Computed values

Formula	System	Method	Remark	Result
amorphous In-Ga-Zn oxide (In:Ga:Zn = 1:1:4)	O atom (bonded to 1 In and 3 Zn; 3.19 Å from the defect) at an O vacancy (charge 0; the missing O was bonded to 1 In, 1 Ga and 2 Zn; nearest metals Ga at 1.6 Å, Zn at 1.7 Å, In at 2.4 Å, Zn at 2.6 Å and Zn at 3.3 Å)	r2SCAN	such values missed their lab check; a learned potential made the glass	¹⁷O NMR quadrupolar coupling parameter C_Q 2.92 MHz; quadrupolar asymmetry parameter η_Q 0.72
[In(C2H2O2S)(H2O)4]+ (solvent: water)	distorted octahedral, singlet, ligand bound by 1 carboxyl O and 1 thiol S; ligand, in any protonation state: thioglycolate	ωB97M-V/SMD//B3LYP-D4 with no outer waters	-	highest occupied MO energy -8.842 eV; lowest unoccupied MO energy (orbital may be spatially diffuse) 0.059 eV; implicit solvation energy -490.3 kJ mol⁻¹; dipole moment relative to the centre of mass 23.92 D
wurtzite CoO(0001) with 5.7 bridging OH per nm² (a model of cobalt's native oxide)	tricarbonyl(trimethylenemethane)ruthenium adsorbed on a full inhibitor layer of acetic acid (bound by AcOH + OH* → C2H3O2* + H2O; 5.7 per nm²), 1.40 nm² cell, gas at 10 Pa	transition-state theory on HSE06-D3(BJ)//r2SCAN+rVV10	not checked against measurements; with estimated vibrations	log₁₀ of the equilibrium fractional surface coverage of the undissociated molecule at 250 °C, reactions excluded -10.4
substitutional N at the O site in low-density amorphous InGaZnO4 (ρ = 5.24 g/cm³)	3-fold O site, pre-defect distances 1.84/1.84 Å to Ga and 2.04 Å to Zn	r2SCAN	a learned potential made the glass; not checked against measurements, and a related check on crystals missed; one site in one model	energy of reaction of ½N2 with the oxygen vacancy of charge 0 to give a filled site of charge -1 (Fermi level at the bottom of the conduction band, negative if energetically favourable) 0.61 eV; energy of reaction of ½N2 with the oxygen vacancy of charge +2 to give a filled site of charge -1 (Fermi level at the bottom of the conduction band, negative if energetically favourable) -0.07 eV
AlCl3/Ir(111)	-	RPBE//rev-vdW-DF2	the same calculation in rev-vdW-DF2 missed its lab check	adsorption energy, with more negative values meaning stronger binding -0.84 eV; formation energy (reference species: Al(s), HCl(g), H2(g)) -3.73 eV
amorphous In-Ga-Zn oxide (In:Ga:Zn = 1:2:1)	Ga atom (bonded to 4 O; 3.52 Å from the defect) at an O vacancy (charge 0; the missing O was bonded to 3 Ga; nearest metals Ga at 1.6 Å, Ga at 1.8 Å, Ga at 2.4 Å, Zn at 2.7 Å and Ga at 3.5 Å)	LAK on r2SCAN geometries	such values missed their lab check; a learned potential made the glass	quadrupole interaction constant C_Q of the ⁷¹Ga nucleus -16.7 MHz
hydroxylated (-111) surface of monoclinic ZrO2, with 4.5 bridging OH groups per nm²	reaction [C2H5O]* + Hf(NMe2)4 → NMe2* + [C2H5O]Hf(NMe2)3 (Hf(NMe2)4 = tetrakis(dimethylamido)hafnium) at a full inhibitor layer of ethanol (bound by EtOH + OH* → C2H5O* + H2O; 4.5 per nm²), surface cell area 1.33 nm²	r2SCAN+rVV10	not checked against measurements; from a constrained structure, not a true saddle	apparent activation energy relative to the separated reactants 0.62 eV; activation energy E_a referenced to the adsorbed state 1.27 eV
aqueous cleavage of the Hf-O bond of Hf(OH)3-OTi(OH)3 (a cluster model of doped or mixed HfO2) by HF with H3O⁺	pathway with the new ligand coordinating to the metal first, 3 additional explicit waters, preformed etchant complex at 1 mol/L	ωB97M-V/C-PCM//B3LYP-D4	this method missed its lab check; no saddle was found, so a constrained structure stands in for it; includes the metal's uptake of water; the metal may hold too few waters; forms with a further bridge, which can be much lower, were left out	Gibbs free energy of TS3 (Hf-O bond cleavage) relative to the separated reactants at 25 °C -61.2 kJ mol⁻¹